{"formula": "Ta₂NbWC₄(112̄0) surface", "sg": "R3m, No. 160", "case": "7.8 Å thick layer", "xc": "r2SCAN meta-GGA", "surface energy per unit area [J/m^2]": 3.1}
{"formula": "Y₈Au₄MgInGa₂", "sg": "P2/m, No. 10", "xc": "PET-MAD-S 1.6 (machine-learned potential)", "θD from elastic constants [K]": 195.8}
{"formula": "MoSn₂", "sg": "I4/mcm, No. 140", "case": "Al substituting for Sn, 1 out of 16", "xc": "MACE-MPA-0 (machine-learned potential)", "ΔE_sub [eV]": 0.2}
{"formula": "KZnP(112̄0) surface", "sg": "P6₃/mmc, No. 194", "case": "4.0 Å thick layer", "xc": "r²SCAN+rVV10", "EA [eV]": 1.6}